1. CaNb$_{2}$Rh$_{3}$ (P4/mmm): DFT-r2SCAN wavelength (dip in reflectance) 500 nm, reflectance (dip in reflectance) 46 %
2. Ba3AgN (No. 194): r2SCAN+rVV10 field gradient Vzz (Ba) 9.91 ×10²¹ V/m², field gradient's asymmetry (Ba) 0.29, quadrupole coupling size (Ba) 56.6 MHz, highest NQR line (Ba) 28.7 MHz, field gradient Vzz (Ag) 5.74 ×10²¹ V/m², field gradient's asymmetry (Ag) 0.00
3. SrY2Pd3 (P4/mmm): DFT-r2SCAN permittivity at 633 nm (ε1) -7.1, permittivity at 633 nm (ε2) 11
4. Nb$_{4}$Cr$_{2}$C$_{3}$P$_{3}$ (C2/c): DFT-r2SCAN band centre from the Fermi level (filled shells, P 3p) -4.18 eV